Simulation summary

Pd5BiSe2 [I4/mmm] | rVV10 | bulk modulus 47 GPa
CsRb4CuSb2 [R-3m] | SevenNet-0 (machine-learned potential) | bulk modulus 13 GPa
Sn2CdZnSb4 [I-4, No. 82] | GAM | bulk modulus 31 GPa
AlPtCoMn [F-43m, No. 216] | DFT (PBEsol) | bulk modulus 203 GPa
ordered Ta0.75Nb0.25Sn2 [P422, No. 89] | hybrid DFT (HSE06) | bulk modulus 113 GPa
Nb2VCr [Cmmm] | DFT (PBEsol) | bulk modulus 201 GPa
Ni2CoW3Ti6 [Cmmm, No. 65] | EAM (force field) | bulk modulus 164 GPa
MnFe3Al2B4 [Cm] | SevenNet-l3i5 (machine-learned potential) | bulk modulus 205 GPa
Au5Y [F-43m, No. 216] | DFT (PBEsol) | bulk modulus 145 GPa
ordered Hf1.5Ti2.5Ru [P1, No. 1] | PET-MAD-S 1.6 (machine-learned potential) | bulk modulus 130 GPa
ZnMgCa2N [P4/mmm, No. 123] | hybrid DFT (HSE06) | bulk modulus 55 GPa
MoNi2Ge3 [Pmc21, No. 26] | DFT (PBEsol) | bulk modulus 173 GPa